Simulation summary

In$_2$Ga$_3$P$_3$S$_3$ [Pm, monoclinic], Va$_\text{S}^{0}$ (2-fold site), pure-element reservoirs, 33-atom supercell; GGA-PBEsol; defect formation enthalpy ΔH$_f$ 1.10 eV
Sr$_3$CoC$_3$P$_2$N [Pm, monoclinic]; HSE (remark: doubtful); m$_h$* (harmonic average over directions) 1.207 m0
Ba$_2$Ag$_3$GaAl$_4$ [C222, orthorhombic], Sr$_\text{Ba}$, site fraction 1/6; GGA-PBEsol; N(E) within ~0.4 eV of E$_F$ 0.547 states/eV per atom
(100) Hf$_2$Ge surface [I4/mcm, tetragonal], 13.1 Å thick layer; optPBE-vdW (remark: doubtful: it includes the strain energy of another functional's geometry); surface energy σ 2.47 J/m2
double perovskite Ca$_2$CoTeO$_6$, Va$_\text{O}^{0}$ (site 3 of 3), pure-element reservoirs, 40-atom supercell; r2SCAN+rVV10 (remark: doubtful: the cell isn't fully relaxed); defect formation enthalpy ΔH$_f$ 3.65 eV
(11$\bar{2}$0) CaAg$_2$S$_2$ surface [P$\bar{3}$m1, trigonal], 10.3 Å thick layer; HISS; ionisation energy 5.59 eV
In$_4$Sn$_4$Bi$_3$Sb [P3m1, trigonal]; HSE; N(E) within ~0.4 eV of E$_F$ 0.365 states/eV per atom
Sr$_2$Sn$_3$O$_8$ [C2/m, monoclinic]; r2SCAN+D3(BJ)-ATM; average electron effective mass 0.36 m0
(0001) Au$_2$Ga$_2$Sb surface [P6$_3$/mmc, hexagonal], 6.4 Å thick layer; r²SCAN; surface energy σ 0.67 J/m2
Th$_2$S$_2$SeH$_2$, As$_\text{Se}$ in a sheet, site fraction 1/4; optB86b-vdW; total magnetic moment per cell 0.998 μ_B; largest local magnetic moment (spin contribution) 0.182 μ_B
LaY$_5$N$_6$ [C2/m, monoclinic]; r²SCAN; average bond length from Y to its 6 closest atoms 2.471 angstrom
(001) Zr$_2$Ti$_2$N$_3$ surface [C2/m, monoclinic], 15.3 Å thick layer; HSE; calculated band gap 0.00 eV
ScHf$_4$N$_5$ [C2/m, monoclinic], O$_\text{N}$ (site 1 of 3), site fraction 1/15; r²SCAN; energy of substitution -0.86 eV
MoCuAl2 [Cmmm]; r2SCAN+rVV10; N(E) within ~0.4 eV of E$_F$ 0.363 states/eV per atom
ordered Sr$_{0.75}$Ca$_{0.25}$Al$_2$ [P3m1, trigonal], Va$_\text{Al}^{0}$ (site 1 of 4), pure-element reservoirs, 36-atom supercell; PET-OMAD-S (machine-learned potential); defect formation enthalpy ΔH$_f$ 1.41 eV
VSn [I4/mmm], (101) surface, 12.4 Å film; BEEF-vdW; vacuum work function 3.96 eV